Computed values

one H2O molecule on free-standing monolayer h-BN with a ten-atom hole (two fused rings) whose 8 rim atoms each carry one H, penetration transition state, optimized defect has two distinct faces, one denoted upper
functional: r2SCAN+rVV10
remark: the molecule can also react with the sheet
frozen-sheet ν̃_harm of the highest guest mode: 3883 cm-1
2nd largest harmonic wavenumber from the guest-only partial Hessian (sheet frozen): 3793 cm-1
fixed-sheet ν̃_harm of the 3rd highest guest mode: 1614 cm-1
4th highest harmonic wavenumber of the guest species (membrane atoms fixed): 304 cm-1
5th highest harmonic wavenumber of the guest species (membrane atoms fixed): 197 cm-1
6th highest harmonic wavenumber of the guest species (membrane atoms fixed): 158 cm-1

individual CO molecule on an unsupported graphene monolayer containing a single-ring six-vacancy cluster with 6 N_C substitutions on its rim, TS geometry for crossing the membrane
functional: r2SCAN+rVV10
frozen-sheet ν̃_harm of the highest guest mode: 2235 cm-1
2nd largest harmonic wavenumber from the guest-only partial Hessian (sheet frozen): 193 cm-1
fixed-sheet ν̃_harm of the 3rd highest guest mode: 190 cm-1
4th highest harmonic wavenumber of the guest species (membrane atoms fixed): 104 cm-1
5th highest harmonic wavenumber of the guest species (membrane atoms fixed): 103 cm-1